InSbTe3 (P2/m)
functional: rev-vdW-DF2
density of states within about 0.4 eV of the Fermi energy: 0.389 states/eV per atom
alloy formation enthalpy from the R-3m parent compounds In2Te3 and Sb2Te3: -0.323 meV per atom